compound	system	theory	remark	final-state energy relative to the isolated neutral site and gas-phase H2 [eV]
oxygen vacancy (V_O) close to the interface between amorphous HfO2 and amorphous SiO2 (model 2)	2.6 Å into the amorphous HfO2 from interface 1, total charge 0, reaction: the O vacancy + H2 → 2 H on its cations	RPBE	one path at one site in one model; the products have a lower arrangement; not checked against measurements	-0.74
regular Zr–O bond near the interface between amorphous Al2O3 and amorphous ZrO2 on top of it	1.3 Å into the amorphous ZrO2 from interface 1, total charge 0, reaction: Zr-O + H2 → Zr-H + H-O	hybrid DFT (HSE06)	one path at one site in one model; an end point may not be fully relaxed; the path dips below its end; not checked against measurements	0.73
normal Al-O bond near the interface of a-Al2O3 on a MoS2 monolayer	2.1 Å into the amorphous Al2O3 from interface 1, total charge 0, reaction: Al-O + H2 → Al-H + H-O	HISS	one path at one site in one model; may include a change elsewhere in the stack; the end differs between HSE06 and r2SCAN; not checked against measurements	1.16